Simulation summary

DFT-PBEsol gives a (110) film of Ti2NbSb (about 10 Å thick (on the ordered crystal's own axes), with Bi for the outermost Sb) a mean distance to the closest neighbouring atom of 2.738 angstrom, a vertical distance between the top and bottom atoms of 8.373 angstrom and a dNN between a substituted site and the rest of the film of 2.983 angstrom.